Computed values

- Ti4MnBeSi2 (space group I4/mcm), double counting: fixed, kelvin: 600: PBEsol+DMFT at 600 K with a fixed double counting magnetic-ion contribution to the states at the poorer edge of the DMFT gap (0 if there is no gap or a wide band sets it) 0.0 %
- tetragonal Pt$_{2}$OI$_{2}$ (space group I4$_{1}$/amd): DFT-PBE net spin moment 0.00 μB per atom
- tetragonal BiPbLa$_{4}$ (space group I4mm): DFT-r2SCAN theoretical density 7.71 g cm⁻³, decomposition energy (negative if stable) -11 meV per atom, atomisation energy per atom 4.27 eV per atom, density of states at the Fermi level 0.49 per eV per atom
- orthorhombic Al$_{2}$NiYSi (space group Cmmm): DFT-r2SCAN enthalpy of formation -0.57 eV per atom
- tetragonal FeNiF$_{6}$ (space group P4/m): r2SCAN+U V/N 13.0 Å³ per atom
- tetragonal ZnBaAsH (space group P4/nmm): DFT-r2SCAN theoretical density 5.43 g cm⁻³, atomisation energy per atom 2.97 eV per atom
- rhombohedral RuNb$_{2}$P$_{3}$ (space group R32): DFT-r2SCAN enthalpy of formation -0.84 eV per atom
- bridgmanite (MgSiO3) (space group Pnma): DFT-HSE06 theoretical lowest direct bandgap 8.13 eV, theoretical density 4.12 g cm⁻³, decomposition energy (negative if stable) 205 meV per atom [observed: density = 4.107 g/cm³ (perovskite, orthorhombic Pbnm, from unit cell); MgSiO3 (enstatite, Pbca): band gap = 8.8 eV (300 K, normal-incidence specular reflectance)]